Simulation summary

[r2SCAN] interstitial O defect in the near-interface region of a SiO2/4H-SiC(1-100) stack, 0.1 Å past interface 2 into the amorphous SiO2, for q = +2 bound to 1 C + 2 Si, for q = -2 bound to 2 Si (remark: one site in one model; the same calculation in HSE06 missed its lab check): effective correlation energy U (negative for negative-U behavior), charge state +1 = 0.84 eV